Compound, Space group, System, Method, Remark, Result
"Ge(100)-(2×1), with one SH and one H on each dimer, and every SH on the same side of the row", -, "band of the Hf-Cl stretch of Cl bonded to Hf (the lower in wavenumber of 2 such; one mode per cell) at the reacting site after the step S-H* + HfCl4 → S-HfCl3* + HCl, 1.3 nm² cell", r2SCAN+rVV10, the product may have lower forms, harmonic vibrational frequency 321 cm⁻¹; harmonic frequency with H replaced by D 320 cm⁻¹
GeO2 on Ge(001) (model 2), -, O atom (bonded to 2 Ge at 1.75 Å with an angle of 123°; 3.7 Å from the defect's centre; 1.8 Å into the amorphous GeO2 from the interface) at a Ge dangling bond (backed by three Ge) (charge 0; spin moment 1 μB; at the interface) in a stack, PBEsol ΔSCF on HSE06 geometries, atoms' shifts narrowly missed their lab check; one small model of the interface; the mean of any spin-split line, O 1s chemical shift relative to the same atom in the absence of the defect -0.15 eV
amorphous In-Zn oxide (In:Zn = 1:3), -, "O atom (neighbours Zn at 1.95 Å (which has 4 O), Zn at 2.03 Å (5 O), Zn at 2.11 Å (4 O), In at 2.19 Å (5 O); 1.75 Å from the defect) at an O vacancy (charge +2; the missing O was bonded to 1 In and 2 Zn; nearest metals Zn at 2.2 Å, In at 2.2 Å, Zn at 2.2 Å, Zn at 2.5 Å and Zn at 2.8 Å)", LAK with a full core hole on r2SCAN geometries, such values missed their lab check; a learned potential made the glass, change in oxygen K-edge X-ray absorption onset energy from that of the same atom without the defect 0.03 eV; O K-edge XAS centroid shift vs. the same atom in the defect-free structure -0.56 eV
H-terminated Si0.5Ge0.5(100)-(2×1) (one H per dimer atom), -, "C atom (in C5H11O2; bonded to 3 H and C; one of 3 alike) of reacted tBuCOOH (turned into C5H11O2 (with H from the slab, on Si)), areal coverage of 0.82 per square nanometer", HSE06 ΔSCF on r2SCAN+rVV10 geometries, not checked against measurements; one random arrangement of the alloy; other products may be lower, "core-level C 1s binding-energy shift (relative to C bonded to 3 H and C in gaseous tBuCOOH, a mean over 3 such atoms) -0.92 eV"
monoclinic ZrO2, #14, "pair made of F on the O site and Ge on the Zr site (F_{O}–Ge_{Zr}), charge 0, spin 1/2, on the O site with 3 Zr at a mean 2.09 Å, about C1 symmetry, nucleus: O with 3 Zr at 2.12 to 2.24 Å and 1 Ge at 2.23 Å, 2.23 Å from the atom with the most spin", hybrid DFT (HSE06), this charge is never the stable one, site-projected net spin of p character (PAW sphere) 0.076 electrons
clean rutile TiO2(110), -, "ordered monolayer of the thiol C11H24S (R-SH → RS* + H*, R = undecyl, H* on a surface anion), 2-molecule cell, 3.49 molecules/nm²", rev-vdW-DF2, "this kind of calculation missed its lab check; sensitive to the slab's thickness; such tilts were far too large; protons moved, so the layer isn't quite the equation's product", mean θ_tilt (tail axis to surface normal) 56 °
Ge dangling bond bonded to two Si atoms and one Ge atom near the interface between SiO2 and fully relaxed Si0.75Ge0.25(001), -, "0.9 Å into the Si0.75Ge0.25 from interface 1, total charge 0, reaction: Ge-H → bare Ge + H in a nearby bond", HISS, "one path at one site in one model; more than one step, with one saddle converged; the products have a lower arrangement; the same calculation in HSE06 missed its lab check", reverse activation energy 0.33 eV
"oxygen interstitial defect in a-In-Zn-O, In/Zn = 1/5", -, "site adopting a peroxide structure at charge 0, where one O sits 2.16 and 2.21 Å from two In and the other 1.97 and 2.00 Å from two Zn", DFT (r2SCAN), "a learned potential made the glass; not checked against measurements, and a related check on crystals missed; a single hole may be bound too weakly; one site in one model; includes a lasting rearrangement of the glass; a lower form of another sort isn't counted", (0/−) level's depth below the conduction band minimum 0.69 eV; (−/2−) level's depth below the conduction band minimum 0.85 eV; acceptor ionization energy (0/−) 0.17 eV; (−/2−) level relative to the valence band maximum 0.02 eV
Ni2Si, Pnma, "Nb migration by the interstitial mechanism, axes b < a < c", DFT (r2SCAN), -, niobium Bader net charge in the minimum-energy state 1.19 e; μ(Nb) in the lowest-energy state 0 μB; defect relaxation volume in the ground state 27.3 Å^3; d_min(Nb-Si) in the lowest-energy configuration 2.52 Å; d_min(Nb-Ni) in the lowest-energy configuration 2.65 Å
rutile SnO2, -, "Y on the Sn site (Y_{Sn}), charge 0, spin 1/2, about Cs symmetry, nucleus: Sn with 6 O at 1.99 to 2.15 Å, 2.15 Å from the atom with the most spin", PBEsol on HSE06 geometries, -, net unpaired spin inside the atomic Voronoi polyhedron -0.005 electrons
4H-SiC, -, "pair made of Mg on the Si site and Mg on the Si site (Mg_{Si}–Mg_{Si}), 4H polytype, charge +1, spin 5/2, on the hexagonal site of Si and the quasi-cubic site of Si, about Cs symmetry, nucleus: C with 3 Si at 1.85 Å and 1 Mg at 2.11 Å, 3.24 Å from the atom with the most spin", hybrid DFT (HSE06), -, carbon-13 contact hyperfine coupling 7.96 MHz; dipolar ¹³C hyperfine coupling constant T (A∥ = a_iso + 2T) 7.25 MHz; net unpaired spin inside the atomic Voronoi polyhedron 0.392 electrons; PAW-sphere s spin population of the atom 0.013 electrons; site-projected net spin of p character (PAW sphere) 0.217 electrons
bixbyite Y2O3, -, "Fe on the Y site (Fe_{Y}), 6-fold O-coordinated Y site, mean distance 2.28 Å, total magnetic moment 4 μB for q = -1 and 3 μB for q = -2, metastable configuration for q = -1", hybrid DFT (HSE06), "a real capture probably passes through an excited state; such barriers missed their lab check, and real ones can be far lower", "classical electron-capture energy barrier from the crossing of the configuration-coordinate curves, initial charge -1 0.13 eV; Marcus barrier for electron capture in charge state -1 0.12 eV"